Simulation summary

YPd₆Pb intermetallic (Fm3̄m) by phonons alone in PBEsol, at 300 K => electron MFP at 300 K 24.9 nm